First-principles data

| Compound | Symmetry | Case | Theory | Remark | low-frequency dielectric constant |
|---|---|---|---|---|---|
| Na₂SnTeO₆ | R3, no. 146 | +1% axial strain in the [0001] direction | DFT-r2SCAN | - | 7.5 |
| Rb₄BeAs₂ | R-3m, no. 166 | same cell size and shape as Cs₄BeAs₂ | DFT-PBEsol | doubtful | 10.3 |
| B₂CSe | I-42d, no. 122 | same cell size and shape as B₂CS | DFT-r2SCAN | doubtful | 9.4 |
| SrAlGaSe₄ | Ama2, no. 40 | - | DFT-r2SCAN | - | 9.3 |
| InGaAl₃P₅ | Imm2, no. 44 | +1% (001) biaxial strain, out-of-plane dimension fixed | DFT-PBEsol | - | 11.8 |
| indium niobate (InNbO₄) | F-43m, no. 216 | same cell size and shape as YNbO₄ | r2SCAN+D3(BJ) | - | 4.5 |
| Rb₂Sc₂F₄Br₃Cl | I4mm, no. 107 | - | DFT-r2SCAN | - | 7.0 |
| BaSrCdAs₂ | Cmc2₁, no. 36 | same cell size and shape as BaSrMgAs₂ | DFT-PBEsol | doubtful | 18.4 |
| LiZrIrSn | F-43m, no. 216 | - | DFT-PBEsol | - | 27.6 |
| RbMgH₂F | P4/mmm, no. 123 | +0.75% axial strain in the [110] direction | DFT-PBEsol | - | 8.5 |
| CsLuO₂ | P6₃/mmc, no. 194 | same cell size and shape as RbLuO₂ | r2SCAN+D3(BJ)-ATM | - | 13.2 |
| CsLi₂Bi | Pmmn, no. 59 | - | DFT-r2SCAN | doubtful | 11.1 |